[r2SCAN+rVV10] (100) Cs₂AgInCl₆ double perovskite surface: E_vac − E_VBM (semilocal DFT) = 6.08 eV, electron affinity E_ea calculated with a semilocal XC functional = 4.54 eV
[Serenity (CCSD(T)-in-PBE projector embedding)] (CH3)2NH on a Ge–Si dimer of Si(100) at −3% strain: adsorption energy E_ads of the intact molecule (positive if exothermic) = 1.48 eV, hydrogen transfer barrier = 1.07 eV, binding energy of the dissociated molecule = 2.25 eV, exothermicity of the dissociation step = 0.778 eV
[our DFT code (PBEsol)] Si: silicon with 1 B and 3 N added, and 3 Si removed, structure a5a2ec: energy difference ΔE with respect to the starting configuration = 0.85 eV
[r²SCAN] La₂CrH₆ in Fm-3m, no. 225: volumetric mass density = 5.47 g/cm^3, energy above the lowest-energy combination of other phases = 105 meV atom⁻¹, cohesive energy = 3.32 eV atom⁻¹
[VASP (PBEsol with hybrid band edges)] silicon–germanium containing 45% germanium and 10^15.1 zinc atoms/cm³, annealed at 675 °C following growth at 700 °C in a hydrogen ambient of 10^−2 bar (remark: in holes, at the solubility limit): log₁₀ of the upper limit on doping in cm⁻³ = 16.54
[r²SCAN] (10-10) WB₂P₄ surface in P6₃mc, no. 186: work function φ = 5.20 eV
[GGA-PBEsol] GaIn3As4 at −1.5% strain: mixing enthalpy ΔH_mix relative to the binaries = 13.2 meV atom⁻¹
[r2SCAN+rVV10] UO₂(SeO₃) in P2₁/m, no. 11, (100)-oriented surface: E_vac − E_VBM (semilocal DFT) = 7.28 eV, electron affinity E_ea calculated with a semilocal XC functional = 4.88 eV